{"formula": "polar orthorhombic Hf0.5Zr0.5O2(111) thin film (space group Pca2_1) with platinum (111) top and bottom electrodes shorted together", "case": "6 cation planes thick, ordered alloy, fcc Pt strained to fit the film, abrupt single-domain model, polarization counted from cubic fluorite, with La in place of all the outermost cations and 1/2 O removed for each outermost cation at its top interface, polarized toward the top interface", "xc": "r²SCAN+rVV10", "remark": "not checked against measurements; an electrode reconstructed", "out-of-plane zero-field polarization of the structure at the film center, relative to cubic fluorite [μC cm⁻²]": 38.1, "mid-film electric displacement [μC cm⁻²]": 39.8, "out-of-plane lattice strain in the center of the film relative to bulk under the same in-plane strain [%]": 0.1}
{"formula": "pristine Ta(110) surface", "case": "reaction GaMe3 → GaMe2* + Me* (dissociative adsorption), 1.23 nm² cell", "xc": "RPBE//r²SCAN+rVV10", "remark": "not checked against measurements", "pre-reaction adsorption energy, negative when bound [eV]": -0.63, "E(product) − E(separated reactants) [eV]": -1.52}
{"formula": "HZO", "sg": "Pc", "case": "Y_Hf defect, polar orthorhombic phase, Hf and Zr in alternate (001) planes, charge +1, spin 1, about C1 symmetry, nucleus: O with 2 Zr at 2.06 to 2.36 Å, 1 Hf at 2.17 Å and 1 O at 2.29 Å, 2.8 Å from the atom with the most spin", "xc": "HSE06", "remark": "a lower, rearranged state exists; the defect's images may have set the spin's place", "atomic p spin population ρ_p (PAW sphere) [electrons]": 0.347}
{"formula": "cubic zinc telluride", "sg": "F-43m", "case": "Sn_Zn defect, in its lowest form at each charge", "xc": "r2SCAN", "remark": "not checked against measurements", "double donor level (+2/+1) above E_v [eV]": 0.39, "pressure coefficient of the (+2/+1) transition level relative to the valence band maximum [meV/GPa]": -1, "d[E_C − ε(+2/+1)]/dP [meV/GPa]": 102}
{"formula": "Mg at the Σ9 (114)[1-10] symmetric tilt grain boundary in fcc Rh", "case": "one solute atom per 1.23 nm²", "xc": "r2SCAN", "remark": "not checked against measurements; the host has moments that may be an artifact; the fracture surfaces are metastable", "surface segregation energy from a substitutional site in bulk Rh, solute left at its as-cleaved site (negative if bound) [eV]": -0.44}
{"formula": "solid Fe(C7H6N)(C5H5) (C7H6N has SMILES N#CC[c-]1cccc1)", "case": "molecular crystal, space group P21/c, 4 formula units per primitive cell", "xc": "r²SCAN+rVV10//rev-vdW-DF2", "remark": "the same calculation in rev-vdW-DF2 missed its lab check on differences between like compounds; melting and decomposition are ignored", "base-10 logarithm of the vapor pressure in Pa at 25 °C": -2.3, "base-10 logarithm of the vapor pressure in Pa at 50 °C": -0.9, "base-10 logarithm of the vapor pressure in Pa at 100 °C": 1.3, "base-10 logarithm of the vapor pressure in Pa at 150 °C": 3.0, "subl. temp. (VP = 1 mmHg) [K]": 395}
{"formula": "bare GaN (10-10) substrate", "case": "intact adsorbed PH3, coverage 1.01 per nm²", "xc": "r²SCAN on r²SCAN+rVV10 geometries", "E_vac(with adsorbate) − E_vac(without adsorbate) [eV]": -0.84}
{"formula": "adsorbed CH3CH2CH2N(CH3)CH3 on Al-terminated Ni2Al3(10-11)", "xc": "rev-vdW-DF2", "ΔZPE_ads [eV]": 0.06, "sum of net atomic Bader charges over the adsorbate [e]": -0.17, "Δφ on adsorption at 1.21 nm² per adsorbate [eV]": -0.95, "highest adsorbate normal-mode frequency (harmonic approximation) [cm^-1]": 3018}